Simulation summary

At the ωB97X-D3(BJ) level, the exchange reaction RuF5(g) + TiCl4(g) → RuClF4(g) + TiCl3F(g) shows a Ru-F distance (reacting bond in the first reactant) of 1.83 Å, a Ru-F Mayer bond order (reacting bond in the first reactant) of 0.89, a Hirshfeld charge on the Ru in the first reactant of 1.02 e, a Ti-Cl distance (reacting bond in the second reactant) of 2.16 Å, a Ti-Cl Mayer bond order (reacting bond in the second reactant) of 1.20 and a Hirshfeld charge on the Ti in the second reactant of 0.42 e.

According to ωB97X-D3(BJ), the gas-phase formation of RuO(SiCl3)F3 and HF from RuOF4 and SiHCl3 by silylation has a Ru-F distance (reacting bond in the first reactant) of 1.83 Å, a Ru-F Mayer bond order (reacting bond in the first reactant) of 0.83, a Hirshfeld charge on the Ru in the first reactant of 1.00 e, a H-Si distance (reacting bond in the second reactant) of 1.47 Å and a H-Si Mayer bond order (reacting bond in the second reactant) of 0.94.